DFT results

At the r2SCAN+rVV10 level, amorphous Sn0.6Zn0.4O1.6 (remark: a learned potential made the glass; this method failed its lab check; its conductivities tend to be low) shows an Allen-Feldman thermal conductivity at 600 K of 0.954 W/(m K).
At the r2SCAN+rVV10 level, amorphous silicon zirconium aluminum magnesium oxynitride (Zr/(Si+Zr+Al+Mg) = 0.17, Al/(Si+Zr+Al+Mg) = 0.09, Mg/(Si+Zr+Al+Mg) = 0.07, N/(N+O) = 0.28) (remark: a learned potential made the glass; this method failed its lab check; its conductivities tend to be low) shows an Allen-Feldman thermal conductivity at 600 K of 1.15 W/(m K).
According to r2SCAN+rVV10, amorphous La0.58Sr0.42O1.29 (remark: a learned potential made the glass; this method failed its lab check; its conductivities tend to be low) has an Allen-Feldman thermal conductivity at 100 K of 0.453 W/(m K), an Allen-Feldman thermal conductivity at 150 K of 0.567 W/(m K), an Allen-Feldman thermal conductivity at 200 K of 0.634 W/(m K), an Allen-Feldman thermal conductivity at 250 K of 0.674 W/(m K), an Allen-Feldman thermal conductivity at 400 K of 0.729 W/(m K) and an Allen-Feldman thermal conductivity at 500 K of 0.743 W/(m K).
At the r2SCAN+rVV10 level, amorphous Si68H20N12 at 2.412 g/cm³ (remark: a learned potential made the glass; this method failed its lab check; its conductivities tend to be low) shows an Allen-Feldman thermal conductivity at 100 K of 0.389 W/(m K), an Allen-Feldman thermal conductivity at 150 K of 0.518 W/(m K), an Allen-Feldman thermal conductivity at 200 K of 0.596 W/(m K), an Allen-Feldman thermal conductivity at 250 K of 0.644 W/(m K), an Allen-Feldman thermal conductivity at 400 K of 0.711 W/(m K) and an Allen-Feldman thermal conductivity at 500 K of 0.730 W/(m K).
At the r2SCAN+rVV10 level, amorphous Ag0.24Se0.76 (remark: a learned potential made the glass; this method failed its lab check; its conductivities tend to be low) shows an Allen-Feldman thermal conductivity at 100 K of 0.174 W/(m K), an Allen-Feldman thermal conductivity at 150 K of 0.183 W/(m K), an Allen-Feldman thermal conductivity at 200 K of 0.186 W/(m K), an Allen-Feldman thermal conductivity at 250 K of 0.188 W/(m K), an Allen-Feldman thermal conductivity at 400 K of 0.190 W/(m K) and an Allen-Feldman thermal conductivity at 500 K of 0.190 W/(m K).
According to r2SCAN+rVV10, amorphous silicon hafnium aluminum oxynitride (Hf/(Si+Hf+Al) = 0.27, Al/(Si+Hf+Al) = 0.23, N/(N+O) = 0.5) (remark: a learned potential made the glass; this method failed its lab check; its conductivities tend to be low) has an Allen-Feldman thermal conductivity at 600 K of 1.03 W/(m K).
At the r2SCAN+rVV10 level, amorphous N-Si-H (32 at.% Si and 30 at.% H, balance N, mass density 2.261 g cm⁻³) (remark: a learned potential made the glass; this method failed its lab check; its conductivities tend to be low) shows an Allen-Feldman thermal conductivity at 600 K of 1.03 W/(m K).
At the r2SCAN+rVV10 level, amorphous Bi0.59Nb0.41O1.91 (remark: a learned potential made the glass; this method failed its lab check; its conductivities tend to be low) shows an Allen-Feldman thermal conductivity at 600 K of 0.669 W/(m K).
According to r2SCAN+rVV10, amorphous Si0.55Sr0.24Na0.21O1.445 (remark: a learned potential made the glass; this method failed its lab check; its conductivities tend to be low) has an Allen-Feldman thermal conductivity at 100 K of 0.373 W/(m K), an Allen-Feldman thermal conductivity at 150 K of 0.475 W/(m K), an Allen-Feldman thermal conductivity at 200 K of 0.542 W/(m K), an Allen-Feldman thermal conductivity at 250 K of 0.589 W/(m K), an Allen-Feldman thermal conductivity at 400 K of 0.673 W/(m K) and an Allen-Feldman thermal conductivity at 500 K of 0.705 W/(m K).
At the r2SCAN+rVV10 level, amorphous As0.43Sb0.18Se0.39 (remark: a learned potential made the glass; this method failed its lab check; its conductivities tend to be low) shows an Allen-Feldman thermal conductivity at 600 K of 0.159 W/(m K).
At the r2SCAN+rVV10 level, amorphous Zr0.9Ge0.05Te0.05O2 (remark: a learned potential made the glass; this method failed its lab check; its conductivities tend to be low) shows an Allen-Feldman thermal conductivity at 100 K of 0.482 W/(m K), an Allen-Feldman thermal conductivity at 150 K of 0.688 W/(m K), an Allen-Feldman thermal conductivity at 200 K of 0.834 W/(m K), an Allen-Feldman thermal conductivity at 250 K of 0.936 W/(m K), an Allen-Feldman thermal conductivity at 400 K of 1.09 W/(m K) and an Allen-Feldman thermal conductivity at 500 K of 1.14 W/(m K).
According to r2SCAN+rVV10, amorphous La0.5Ta0.5O2 (remark: a learned potential made the glass; this method failed its lab check; its conductivities tend to be low) has an Allen-Feldman thermal conductivity at 100 K of 0.383 W/(m K), an Allen-Feldman thermal conductivity at 150 K of 0.502 W/(m K), an Allen-Feldman thermal conductivity at 200 K of 0.588 W/(m K), an Allen-Feldman thermal conductivity at 250 K of 0.649 W/(m K), an Allen-Feldman thermal conductivity at 400 K of 0.746 W/(m K) and an Allen-Feldman thermal conductivity at 500 K of 0.776 W/(m K).